1. HfBr₄/α-cristobalite SiO₂(101), surface groups: 2.4 OSiMe3 nm⁻² + 2.4 OH nm⁻², adsorbed without dissociation, 0.61/nm²: rev-vdW-DF2//r²SCAN+rVV10 (remark: not checked against measurements; distant slab atoms move, so it may depend on the cell's size; one of several forms of this termination) adsorption energy E_ads (negative = exothermic) -0.58 eV